We ran r2SCAN on an O guest atom in an interstitial hole of the asymmetric 70° (10 -6 -4 1)/(8 -6 -2 -9) grain boundary of A3 (hcp) Ru (MLIP stability rank 3/137 (rank 1 most stable), solute coverage 0.99 atoms/nm²) (remark: not checked against measurements) and found that its solute segregation energy with respect to the most stable solute site in bulk Ru (negative for attraction) is -2.45 eV.